Crystal & Symmetry & Functional & Theoretical density [g cm⁻³] & Average nearest-neighbor distance ⟨d$_{NN}$⟩ [Å] & Cell parameter a [Å] & Lattice parameter c [Å] & Sn-site bond length averaged over the 4 nearest neighbours [Å] \\
\hline
SiSn & P3m1 & r²SCAN & 4.491 & 2.541 & 4.234 & 13.98 & 2.632 \\